Computed values

formula & system & functional & remark & result \\
\hline
5-layer stack of BN in Ab Bc Ca Ab Ca stacking & registry given bottom first, anions in caps & HSE06 on r2SCAN+rVV10 geometries & not checked against measurements & E_VBM(K) − E_vac (top side) -6.388 eV; share of the VBM partial charge density in layer 1 from the bottom 100 %; share of the VBM partial charge density in layer 2 from the bottom 0.00 %; share of the VBM partial charge density in layer 3 from the bottom 0.00 %; share of the VBM partial charge density in layer 4 from the bottom 0.00 %; share of the VBM partial charge density in layer 5 from the bottom 0.00 % \\
the gas-phase ion-pair formation e⁻ + i-C3F7OCH3 → CF3CF(O)CF3⁻ + CH3⁺ + e⁻ & parent molecule: heptafluoroisopropyl methyl ether & r2SCAN-D4//ωB97X-D3(BJ) & not checked against measurements & thermochemical onset at 0 K 9.32 eV \\
dissociative electron attachment to gas-phase RhBr(CO)₃ producing RhBr(CO)₂⁻ and CO & - & r2SCAN-D4//ωB97X-D3(BJ) & not checked against measurements & thermochemical onset at 0 K -0.95 eV \\
an isolated pair of neutral Mg and Si atoms & lowest electronic state found, positive if the Si end is positive & scalar-relativistic r2SCAN & - & permanent dipole moment (PDM) at R = 2.4 Å -3.27 D \\
Si(100)-(2×1), with one F on each dimer atom & N atom (in C5H5N; bonded to 2 C, and to Si of the surface) of reacted pyridine (inserted into a surface Si-Si bond), coverage 0.85 per nm² & HSE06 ΔSCF on r2SCAN+rVV10 geometries & other products may be lower & N 1s binding energy (referenced to the vacuum level of the adsorbate-free surface, calibrated to one measured line) 404.78 eV \\
amorphous In-Ga-Zn oxide (In:Ga:Zn = 3:1:2) & In atom (bonded to 6 O; 3.82 Å from the defect) at an O vacancy holding two H (charge 0; as two H on metals; the missing O was bonded to 2 In, 1 Ga and 1 Zn; nearest metals In at 2.1 Å, In at 2.1 Å, Ga at 2.3 Å, Zn at 2.8 Å and Ga at 3.3 Å) & LAK on r2SCAN geometries & such values missed their lab check, which had only other elements; a learned potential made the glass; includes a lasting rearrangement of the glass & indium-115 quadrupolar coupling C_Q -279 MHz \\
neutral Zn atom interacting with a neutral Cs atom in vacuum & lowest electronic state found, relative to the separated-atom limit & scalar-relativistic PBE0 & not checked against measurements & interatomic potential energy U(r) at r = 2.2 Å 3.328 eV; interatomic potential energy U(r) at r = 2.4 Å 2.034 eV; interatomic potential energy U(r) at r = 2.6 Å 1.281 eV; interatomic potential energy U(r) at r = 2.8 Å 0.842 eV; interatomic potential energy U(r) at r = 3 Å 0.458 eV; interatomic potential energy U(r) at r = 3.25 Å 0.173 eV \\
reaction producing In(OH)₂(NH₂)(H₂O) plus InFCl(OH)(H₂O) from In(OH)₂(NHInF(OH)(H₂O))(H₂O) and HCl in aqueous medium & undissociated solutes at 1 mol L⁻¹ in pure water, no explicit solvent molecules & ωB97M-V/SMD//B3LYP-D4 & checked against only a few measurements & change in Gibbs energy on reaction at 25 °C -78.8 kJ mol⁻¹; electronic reaction energy ΔE -68.7 kJ mol⁻¹ \\
otherwise H-terminated 4H-SiC(0001) & reaction H(g) + NH2* → NH* + H2(g) (abstraction by a radical) at a surface Si atom, H bonded to a neighbouring Si, A = 0.98 nm² per cell & ωB97M-V//r2SCAN+rVV10 & not checked against measurements & energy change on going from the separated reactants to the separated products 0.47 eV \\
gaseous CoO(OH)2 & name: dihydroxooxocobalt & binary-encounter-Bethe (BEB) theory on Hartree-Fock orbitals with an ωB97M-V threshold & not checked against measurements; its ionization threshold is unsure; Hartree-Fock's electronic state may differ from DFT's & total electron impact ionisation cross-section at 100 eV 7.17 Å²; total electron impact ionisation cross-section at 200 eV 6.50 Å²; total electron impact ionisation cross-section at 500 eV 4.31 Å²; total electron impact ionisation cross-section at 1000 eV 2.76 Å² \\
alpha-Al₂O₃ & point defect Zn_Al, charge +1, spin 1, about C3 symmetry, nucleus: Zn with 6 O at 1.93 to 2.08 Å, part of the defect, 2.08 Å from the atom with the most spin & PBEsol on HSE06 geometries & - & zinc-67 nuclear quadrupole coupling constant (NQCC) 7.31 MHz; site spin magnetisation (Voronoi-cell integration) 0.209 electrons \\
V_O with added H near the a-HfO₂/a-In₃GaZn₂O₈ interface & at a depth of 0.8 Å in amorphous HfO₂ from interface 1 & DFT-HSE06 & one site in one model; shallow levels aren't counted; the passivant doesn't stay bonded at the defect; the defect moves or rebonds away from this site & Fermi-level-independent charge state in the band gap of amorphous In₃GaZn₂O₈ 3 e \\
aqueous cleavage of the In-O bond of In(OH)2(H2O)-OGa(OH)2(H2O) (a cluster model of an oxide of In, Ga, Zn or Sn, such as IGZO or ITO) by HF2⁻ & microsolvated by 3 extra waters, 1 mol/L etchant, metal binds the entering ligand first & ωB97M-V/SMD//B3LYP-D4 & this method missed its lab check; the metal has fewer neighbors than in many solids, so may react far more easily than its film; the metal may hold too few waters; ωB97M-V's barriers on metals are below measured ones; forms with a further bridge, which can be much lower, were left out & gas-phase electronic contribution to ΔG‡ at 25 °C 24.0 kJ mol⁻¹; contribution of implicit solvation to the free energy of activation at 25 °C 15.9 kJ mol⁻¹; ΔZPE term of the free-energy barrier ΔG‡ at 25 °C 1.3 kJ mol⁻¹; thermal enthalpy component of the free energy barrier at 25 °C -3.3 kJ mol⁻¹; contribution of the entropy of activation to ΔG‡ at 25 °C (−TΔS‡) 6.1 kJ mol⁻¹ \\
neutral Br atom interacting with a neutral Xe atom in vacuum & lowest-energy state found, μ > 0 for Xe(δ+) polarity & scalar-relativistic r2SCAN & - & permanent dipole moment (PDM) at R = 2.2 Å 1.63 D; permanent dipole moment (PDM) at R = 2.4 Å 2.12 D; permanent dipole moment (PDM) at R = 2.6 Å 2.29 D; permanent dipole moment (PDM) at R = 2.8 Å 2.21 D; permanent dipole moment (PDM) at R = 3 Å 1.97 D \\
loss of one F atom from adsorbed WOF to the W(110) surface, leaving WO* and F* & - & optB88-vdW//rev-vdW-DF2 & the same calculation in rev-vdW-DF2 missed its lab check & activation barrier relative to the adsorbed reactant 1.24 eV \\
dissociative electron ionisation of an isolated PbF₄ molecule giving neutral PbF₃, F⁺ and 2 outgoing electrons & - & r2SCAN-D4//ωB97X-D3(BJ) & not checked against measurements & thermochemical onset at 0 K 20.47 eV \\